bare Pt(111), reaction F* + SiMe3* → SiMe3F (ligand's removal by a reducing agent's fragment; following SiMe3F → SiMe3* + F*; the grafted Si is bonded to one Pt of the surface), 1.07 nm² cell by RPBE//r2SCAN+rVV10 (remark: not checked against measurements; its electronic state is in doubt) → energy of reaction to the separated products -1.75 eV, ΔEr to the adsorbed product state, prior to desorption -1.37 eV, E_des (product) -0.38 eV
adsorbed AlHCl₂ on the Al-terminated ZrAl₃(110) slab in the D0₂₃ structure by detailed balance with unit sticking on r2SCAN+rVV10//rev-vdW-DF2 (remark: the same calculation in rev-vdW-DF2 missed its lab check on binding energies) → base-10 logarithm of the desorption rate constant in s⁻¹ at 200 °C -7.2, base-10 logarithm of the desorption rate constant in s⁻¹ at 300 °C -3.1, base-10 logarithm of the desorption rate constant in s⁻¹ at 400 °C -0.1
α-Al₂O₃ (R3̄c), manganese on the aluminum site (Mn_Al), spin magnetic moments of 4 and 5 μB in charge states 0 and -1, respectively by DD-r2SCAN (remark: such values missed their lab check) → E(q = 0, Req of q = -1) − E(q = 0, Req of q = 0) 1.70 eV, Huang–Rhys S of the final charge state 0 after a vertical transition at the geometry of charge state -1 26, effective phonon frequency ħΩ for charge state 0 in the 0/-1 configuration coordinate diagram 57 meV, E(q = -1, Req of q = 0) − E(q = -1, Req of q = -1) 1.78 eV, Huang–Rhys S of the final charge state -1 after a vertical transition at the geometry of charge state 0 30, effective phonon frequency ħΩ for charge state -1 in the 0/-1 configuration coordinate diagram 53 meV
CoSi2 (Fm-3m), cleavage through a sheet of Zr on Co sites in the (111) plane, fluorite-type structure, 2.05 Zr per nm² or 1 per 4 primitive cells of the plane, neutral cell, cut between atomic planes 1.53 Å apart, with Si outermost on both sides by r2SCAN meta-GGA (remark: not checked against measurements) → rigid ΔW_sep per Zr atom (doped minus pure crystal) -0.96 eV, σ_max of the rigid traction–separation curve 28.2 GPa, relative change in cohesive strength (peak traction) vs. the pure crystal -8.3 %
amorphous Ga₂O₃, Ga atom (bonded to 5 O; 3.48 Å from the defect) at an O vacancy (charge +2; the missing O was bonded to 3 Ga; nearest metals Ga at 1.9 Å, Ga at 2.1 Å, Ga at 2.4 Å, Ga at 3.5 Å and Ga at 3.5 Å) by r2SCAN meta-GGA (remark: such values missed their lab check; a learned potential made the glass) → ⁷¹Ga QCC (C_Q) 15.8 MHz, η (EFG) 0.33
cubic BN, defect pair of oxygen on the nitrogen site and a boron-site vacancy (O_N–V_B), charge q = 0, electron spin 1, symmetry ≈ C_3v by r2SCAN on HSE06 geometries → combined contribution of all boron atoms to the net spin magnetisation -0.05 electrons, combined contribution of all nitrogen atoms to the net spin magnetisation 2.05 electrons, combined contribution of all oxygen atoms to the net spin magnetisation 0.00 electrons
m-HfO₂, defect pair of carbon on the oxygen site and tantalum on the hafnium site (C_O–Ta_Hf), charge +2, spin 1/2, on the O site with 3 Hf at a mean 2.08 Å, about C1 symmetry, nucleus: Hf with 7 O at 2.04 to 2.30 Å, 3.07 Å from the atom with the most spin by HSE06 hybrid DFT → Voronoi spin population of the atom 0.006 electrons, d-orbital spin population in the atom's PAW sphere 0.004 electrons
hydroxylated α-cristobalite SiO₂(101) (single silanols, 4.9 OH/nm²), band of the Si-O stretch of OH bonded to Si (mixed with the bend of OH bonded to Si; motion of the slab's own bonds; 6 modes per cell) at the reacting site before the step Mo(CO)6 → Mo(CO)5* + CO, 1.6 nm² supercell by r2SCAN+rVV10 (remark: such values missed their lab check in r2SCAN+rVV10) → lowest harmonic normal-mode frequency within the band 890 cm-1, highest harmonic frequency in the band 956 cm-1, harmonic frequency ω seen with the IR field perpendicular to the surface plane 919 cm-1, harmonic vibrational frequency (E ∥ surface) 914 cm-1
AlSc (Pm3̄m), tantalum on the aluminum site (Ta_Al), Δμi ≤ 0 and vacancy E_f ≥ 0 as the only bounds on the rich limits, no limits from other compounds by r2SCAN meta-GGA (remark: not checked against measurements) → Ta impurity formation energy in the Sc-rich limit, referenced to bulk Ta -0.38 eV, Ta impurity formation energy in the Al-rich limit, referenced to bulk Ta 0.61 eV
amorphous Ga-Zn oxide (Ga:Zn = 2:1), Ga atom (bonded to 4 O; 3.16 Å from the defect) at interstitial H (charge -1; as a hydroxyl; nearest metals Zn at 2.3 Å, Ga at 2.4 Å, Zn at 2.9 Å, Ga at 2.9 Å and Ga at 3.1 Å) by r2SCAN meta-GGA (remark: not checked against measurements; a learned potential made the glass; metals trap two of the electrons; includes a lasting rearrangement of the glass; without the cell's charged background, about 0.2 eV higher per unit of positive charge; with the core hole its sign may differ) → initial-state Ga 1s core-level shift (CLS) from the mean Ga binding energy in the defect-free film 0.34 eV, initial-state chemical shift of the Ga 1s XPS binding energy from the same atom's defect-free value -0.15 eV
4H-SiC, defect pair of beryllium on the silicon site and magnesium on the silicon site (Be_Si–Mg_Si), 4H polytype, charge -1, spin 1/2, on the hexagonal site of Si and the hexagonal site of Si, about C1 symmetry, nucleus: C with 1 Be at 1.78 Å, 2 Si at 1.86 Å and 1 Mg at 2.19 Å, 3.6 Å from the atom with the most spin by PBEsol on HSE06 geometries (remark: may be spin-contaminated) → ¹³C Fermi contact term a -0.51 MHz, ¹³C anisotropic hyperfine parameter b (A∥ = a + 2b) -0.41 MHz, Voronoi spin population of the atom 0.021 electrons
near-interface Ga dangling bond (N3 backbonds) + CH₃, Si₃N₄ on polar GaN, d = 0.6 Å into GaN, interface 1: Ga-polar GaN(0001)/Si₃N₄ by HISS (remark: one site in one model; shallow levels aren't counted; a lower structure may be missing; the carrier is trapped on other atoms nearby; its depth differs with its charge) → most stable defect charge state with the Fermi energy at the valence-band maximum of GaN 1 e, equilibrium charge state with EF at the conduction band edge of GaN 0.00 e
ordered Hf₀.₅Zr₀.₅O₂ (Pc), lanthanum on the zirconium site (La_Zr), spin magnetic moments of 2 and 1 μB in charge states +1 and 0, respectively by r2SCAN meta-GGA (remark: the same atoms are lower as another defect; one charge would lose its carrier to a band; the host also self-traps holes; such energies were too low in their lab check) → Franck-Condon photoionization energy for hole release from charge +1 0.85 eV
regular Ge-Ge bond with added H near the interface of GeO₂ on Ge(001), 1.1 Å from interface 1 on the Ge side by HISS (remark: one site in one model; the passivant doesn't stay bonded at the defect; not checked against measurements) → dissociation energy to release a free H atom with the Fermi level at the VBM of Ge (positive if bound) 2.56 eV
amorphous In-Ga-Zn oxide (In:Ga:Zn = 3:1:1), O atom (bonded to 1 In, 1 Ga and 1 Zn; 2.81 Å from the defect) at an O vacancy holding one H (charge -1; as H on metal; the missing O was bonded to 2 In and 2 Zn; nearest metals Zn at 1.7 Å, In at 1.9 Å, Zn at 2.2 Å, In at 2.4 Å and Zn at 3.3 Å) by r2SCAN meta-GGA (remark: not checked against measurements; a learned potential made the glass; it may ionize in a larger cell; metals trap two of the electrons, and in HSE06 such forms are almost never as stable as charge +1; without the cell's charged background, about 0.2 eV higher per unit of positive charge; with the core hole its sign may differ) → initial-state O 1s core-level shift (CLS) from the mean O binding energy in the defect-free film -0.04 eV, initial-state chemical shift of the O 1s XPS binding energy from the same atom's defect-free value -0.04 eV
Si diffusion along the coincidence interface of Cu(111) with bcc Ta(110), 14:10 coincidence cell, rotation angle 10.2°, Ta strained by 3.1% and -2.7% by DFT (PBEsol) (remark: the same calculation in r2SCAN missed its lab check; an idealized interface) → migration activation energy Em of interstitial(cy) Si parallel to [1̄01] 0.83 eV, migration activation energy Em of interstitial(cy) Si parallel to [12̄1] 0.83 eV
amorphous In-Ga-Zn-O (In:Ga:Zn = 4:1:1), O atom (bonded to 2 In, 1 Ga and 1 Zn; 3.12 Å from the defect) at an O vacancy (charge +2; the missing O was bonded to 3 In and 1 Ga; nearest metals Ga at 2.3 Å, In at 2.6 Å, In at 2.6 Å, In at 2.6 Å and Zn at 2.7 Å) by LAK on r2SCAN geometries (remark: such values missed their lab check; a learned potential made the glass) → C_Q(¹⁷O) -2.24 MHz
a shorted capacitor of polar (Pca21) HfO2 (001) between Ir(110) electrodes, 8 cation planes thick, fcc Ir strained to fit the film, abrupt single-domain model, polarization counted from cubic fluorite, polarized from bottom to top, with one O moved from the film's outermost layer into the electrode at the bottom interface, one per 79 Å², neutral cell, planes counted from the interface that the polarization points away from by r2SCAN+rVV10 (remark: not checked against measurements) → defect-induced band shift in cation layer 7 with respect to the Fermi level -0.01 eV, defect-induced band shift in cation layer 8 with respect to the Fermi level 0.01 eV
gaseous SbCl2(OSiMe3), name: dichloro(trimethylsiloxo)antimony by binary-encounter-Bethe (BEB) theory on G0W0 levels//ωB97X-D3(BJ) (remark: not checked against measurements) → total electron impact ionisation cross-section at 12 eV 0.578 Å², total electron impact ionisation cross-section at 15 eV 3.53 Å², total electron impact ionisation cross-section at 20 eV 9.76 Å², total electron impact ionisation cross-section at 30 eV 18.1 Å², total electron impact ionisation cross-section at 50 eV 24.5 Å², total electron impact ionisation cross-section at 70 eV 25.5 Å²
In_Hf near the a-HfO₂/a-InGa₃Zn₂O₈ interface, layer: amorphous HfO₂, distance from interface 1: 1.5 Å, bonded atoms: 5 O by HSE06 hybrid DFT (remark: one site in one model) → total spin magnetic moment (q = -1) 0.00 μB, shortest bond distance from the In atom, to a neighbouring O, charge state -1 2.074 Å, q_IAO(In), charge state -1 1.22 e
hydroxylated monoclinic ZrO2(001), with 7.5 bridging OH per nm², after adsorbing 7.5 HCl per nm², removal of one surface atom as H2O(g), 1.07 nm² cell by rev-vdW-DF2//r2SCAN+rVV10 (remark: not checked against measurements; a rebuilt layer, which a real surface needn't reach; an upper bound) → E_rem, lowest value among the sites found, any ligands sourced from the surface 1.22 eV
extra W atom in ordinary-density amorphous SiO₂ built by bond switching, charge state q = 0, lowest-energy site per supercell, averaged over supercells by r2SCAN meta-GGA (remark: this method missed its lab check; the glass is a bond-switching model) → first-neighbour distance of the W atom 1.80 Å
adsorbed CH₃CCHC(CH₃)O → adsorbed CH₃CCHCCH₃ + adsorbed O on θ-CuAl₂(101) with Al/Cu termination by rev-vdW-DF2 (remark: the surface itself rearranges) → C-O bond length in the transition state (breaking bond) 2.14 Å, rigid-slab imaginary frequency at the first-order saddle point, given as a positive number 183 cm-1, total net Bader charge of the adsorbed species in the TS geometry -2.16 e, ΔE_ZPE‡ for the forward reaction -0.06 eV
reaction Al(N(CH3)2)2(iPr-amd)* → Al(N(CH3)2)2* + iPr-amd* on Al-terminated Ni2Al3(10-11), iPr-amd: N,N'-diisopropylacetamidinate by harmonic transition-state theory on optB88-vdW//rev-vdW-DF2 (remark: the same calculation in rev-vdW-DF2 missed its lab check on barriers) → log10(kf/s⁻¹) at 200 °C -0.1, log10(kf/s⁻¹) at 300 °C 2.2, log10(kf/s⁻¹) at 400 °C 3.8, 300 °C reverse rate constant per site at unit coverages, log10(k/s⁻¹) -5.0, base-10 logarithm of the reactive sticking coefficient at 300 °C 0.0